DFT results

When a face-centered cubic nickel(001) slab (d_slab = 8.7 Å) is calculated with PW91, the density of states within about 0.2 eV of the Fermi level is 1.624 states/eV per atom, the spin polarisation near the Fermi level is -78.59 % and the largest spin moment on one atom is 0.744 μB.
When a monoclinic ordered CdSe0.25Te0.75(010) slab in No. 8 (d_slab = 11.5 Å) is calculated with GGA-PBEsol (remark: doubtful: it includes the strain energy of another functional's geometry), the surface energy is 0.30 J/m².